- ZnTe (P63/mmc, No. 194): LDA density of states within about 0.2 eV of the Fermi energy 0.308 states/eV per atom, average electron speed at the Fermi level 5.205 10⁵ m/s
- WVSSe3, sheet, on the lattice of WMoSSe3: RPBE+SOC density of states within about 0.2 eV of the Fermi energy 0.647 states/eV per atom